DFT results

When an ordered monolayer of the amine C6H7N (R-NH2 → RNH2*, R = phenyl) on bare (110)-oriented copper surface (coverage 3.72 molecules nm⁻², 1 per surface cell) is calculated with r2SCAN+rVV10 on rev-vdW-DF2 geometries (remark: not checked against measurements; a thicker slab binds a little more weakly), the per-molecule reaction energy ΔEr (from the uncoated surface and gaseous reactant, ΔEr < 0 favorable) is -1.23 eV.
When an ordered monolayer of the carboxylic acid C7H6O2 (R-COOH → RCOO* + ½ H2, R = phenyl) on bare (111)-oriented gold surface (coverage 4.58 molecules nm⁻², 2 per surface cell) is calculated with rev-vdW-DF2 (remark: not checked against measurements; without the herringbone reconstruction), the per-molecule reaction energy ΔEr (from the uncoated surface and gaseous reactant, ΔEr < 0 favorable) is -0.11 eV, the grafting energy per unit area from the vapour onto the ungrafted surface (negative = favourable) is -0.5 eV/nm² and the work function of the bare surface is 5.48 eV.
We ran rev-vdW-DF2 on an ordered monolayer of the aminosilane C10H17NSi (O-H* + R-SiMe2(NMe2) → O-SiMe2R* + HNMe2, R = phenyl) on Si(111), with one OH on each top Si atom (coverage 2.23 molecules nm⁻², 2 per surface cell) (remark: not checked against measurements) and found that its per-molecule reaction energy ΔEr (from the uncoated surface and gaseous reactant, ΔEr < 0 favorable) is -0.99 eV and its grafting energy per unit area from the vapour onto the ungrafted surface (negative = favourable) is -2.2 eV/nm².
When an ordered monolayer of the phosphonic acid C18H39O3P (R-PO(OH)2 → RPO3H* + ½ H2, R = octadecyl) on bare (111)-oriented rhodium surface (coverage 4.02 molecules nm⁻², 1 per surface cell) is calculated with BEEF-vdW on rev-vdW-DF2 geometries (remark: not checked against measurements), the per-molecule reaction energy ΔEr (from the uncoated surface and gaseous reactant, ΔEr < 0 favorable) is -2.14 eV and the work function of the bare surface is 5.37 eV.